the reaction Ta(CH3O)(NH2)* → Ta(CH3OH)(NH)* on N-terminated ε-TaN(10-11) by r2SCAN+rVV10//rev-vdW-DF2 (remark: this method puts whole depositions too far uphill) -> ΔE of reaction with adsorbates at infinite separation 1.20 eV
reaction Al(hfac)Cl* → Al(hfac)* + Cl* on Al/Cu-terminated η2-CuAl(001) (axes b < c < a), hfac: hexafluoroacetylacetonate by rev-vdW-DF2 (remark: this method puts whole depositions too far uphill) -> ΔE of reaction with adsorbates at infinite separation 0.51 eV
reaction Ru(tmm)(CO)3* + O* → Ru(CO)3* + CH2C(CH2)CH2O* on Ru(10-11), tmm: trimethylenemethane by RPBE//rev-vdW-DF2 (remark: this method puts whole depositions too far uphill; a ligand is bound by another atom than usual) -> ΔE of reaction with adsorbates at infinite separation 0.63 eV
borophosphosilicate glass with three B and two P to 14 Si (modelled as Si28B6P4O75), reaction P-O + HCl → P-Cl + H-O of one molecule with one P-O bond, lowest found in a search over such bonds by rev-vdW-DF2 on r2SCAN+rVV10 geometries (remark: the same calculation in r2SCAN+rVV10 missed its lab check on reaction energies; the glass is a bond-switching model) -> product-state energy with the free molecule plus empty glass as the zero of energy (negative = more stable) -0.10 eV
surface reaction CH3CH2OH* → CH2CH2OH* + H* on the (110) face of molybdenum with 1.1 preadsorbed C6H5CH3 per nm², A = 1.75 nm² by r2SCAN+rVV10//rev-vdW-DF2 (remark: not checked against measurements) -> ΔE of reaction with adsorbates at infinite separation -0.66 eV
the reaction tmm* → CH2CCH2* + CH2* on Al-terminated NiAl(100), tmm: trimethylenemethane by optB88-vdW//rev-vdW-DF2 (remark: not checked against measurements) -> ΔE of reaction with adsorbates at infinite separation 0.16 eV
surface reaction CH3C(CH)NH2* → CH2C(CH)NH2* + H* over θ-CuAl2(101) (Al/Cu termination) by optB88-vdW//rev-vdW-DF2 (remark: not checked against measurements; the surface itself rearranges) -> ΔE of reaction with adsorbates at infinite separation 0.42 eV
the reaction Ti(CH3)2* → Ti(CH3)* + CH3* on Si/Ti-terminated Ti5Si3(0001) by rev-vdW-DF2 (remark: this method puts whole depositions too far uphill; the program warned about an electronic state) -> ΔE of reaction with adsorbates at infinite separation -0.58 eV
Si(110) covered by 1 ML H (one per top Si atom), etch step (*Si)(*SiH)SiBr2 + Br(g) → (*SiH)SiBr3 + *Si• (Br• breaking the Si-Si back bond; once the site has reacted with 1 HBr), cell area 1.25 nm² by r2SCAN+rVV10 (remark: not checked against measurements; without the halogen atom's spin-orbit coupling) -> reaction energy from the separated reactants to the product -2.78 eV
the reaction Si2H6* → 2 SiH3* on Si-terminated tetragonal WSi2(112) precovered with 4.8 CH3 per nm², 1.24 nm² cell by optB88-vdW//rev-vdW-DF2 (remark: not checked against measurements) -> ΔE of reaction with adsorbates at infinite separation 0.11 eV
Me-amd* + BH* formation from BHN(C(CH3)(NCH3))(CH3)* on a (0001)-oriented Co surface, Me-amd: N,N'-dimethylacetamidinate by r2SCAN+rVV10//rev-vdW-DF2 (remark: not checked against measurements) -> ΔE of reaction with adsorbates at infinite separation 0.46 eV
reaction Al(CH3CH(CH2)CH3)Cl2* → Al(CH3CH(CH2)CH3)Cl* + Cl* on Al-terminated D023-ZrAl3(110) by RPBE//rev-vdW-DF2 (remark: this method puts whole depositions too far uphill) -> ΔE of reaction with adsorbates at infinite separation -0.15 eV
amorphous Hf2Si2O5N2, reaction Si-O + NH3 → Si-NH2 + H-O of one molecule with one Si-O bond, at one 1.59 Å bond picked as typical, with the attacked Si bonded to 4 O, and the leaving O to 1 Si and 1 Hf at an angle of 129° to the bond by rev-vdW-DF2 on r2SCAN+rVV10 geometries (remark: the same calculation in r2SCAN+rVV10 missed its lab check on reaction energies; a learned potential made the glass; other bonds change too; the search is unsure in glasses with a metal) -> product-state energy with the free molecule plus empty glass as the zero of energy (negative = more stable) 0.92 eV
HCOOH* → HCOO* + H* on acac-precovered Ir(211) (1.6 acac/nm²), 1.82 nm² cell, acac: acetylacetonate by RPBE//rev-vdW-DF2 (remark: not checked against measurements; the layer rearranges into a lower form than its reference; the layer has a lower arrangement that the search missed; the search may have missed a lower arrangement of the layer) -> ΔE of reaction with adsorbates at infinite separation -1.21 eV
elementary step C2H2* → CHC* + H* at the Co/Si-terminated (110) surface of CoSi2 by r2SCAN+rVV10//rev-vdW-DF2 (remark: not checked against measurements) -> ΔE of reaction with adsorbates at infinite separation 0.97 eV
non-crystalline Al3O3N, reaction Al-O + H2 → Al-H + H-O of one molecule with one Al-O bond, attack at Al bearing 3 O and 1 N, one 1.84 Å bond chosen as representative, leaving O attached to 3 Al with its other bonds 112° and 141° from it by r2SCAN+rVV10 (remark: this method missed its lab check on reaction energies; a learned potential made the glass; other bonds change too; the search is unsure in glasses with a metal; the molecule falls apart with no barrier) -> product-state energy with the free molecule plus empty glass as the zero of energy (negative = more stable) 1.92 eV